Crystal, Space group, Method, Calculated volume deformation potential a_V of the bandgap [eV], Bandgap shift per unit pressure [meV per GPa], Calculated direct-gap volume deformation potential a_V [eV]
ordered Ge0.125Si0.875, "P-43m, no. 215", r²SCAN, 1.95, -20.7, 1.95